Simulation summary

Fe2Co7Pd3 intermetallic (Cm)
functional: PBEsol
density of states within about 0.4 eV of the Fermi energy: 1.013 states/eV per atom
spin polarization near E_F: -58.15 %
largest single-site spin moment (m_max): 2.761 μB